Computed values

the Fe-Al compound Fe₇Al (I4/mmm) was studied in r2SCAN, where its atomic volume equals 11.9 Å³ per atom.
Within r2SCAN, the Gd-Pd-Al compound GdPd₂Al₃ (P6/mmm) (remark: the magnetic order is undecided) is found to have a net magnetization of 0.00 μB per atom.
Within HSE06, Zn₂GaO₂N (Cmc2₁) is found to have a net magnetization of 0.00 μB per atom.
Within r2SCAN, Sc4HfN4 (R-3m) is found to have an atomic volume of 12.9 Å³ per atom.
hexagonal WC (P-6m2) (compare: elements) was studied in LDA, where its computed Kohn–Sham gap in the local-density approximation (LDA) equals 0.00 eV. In experiments on WC (P-6m2), the band gap is 0 eV (a metal, no gap).
Within r2SCAN, the Y-Mg-In compound Y₄Mg₃In (Im3̄m) is found to have a net magnetization of 0.00 μB per atom.
Within r2SCAN+rVV10, LiBaAs (P-6m2) is found to have a shear modulus of 26 GPa and a Young's modulus of 63 GPa.
Within r2SCAN+rVV10, Zn₂SiO₄-III (Pnma) is found to have a m_e* of 0.38 mₑ.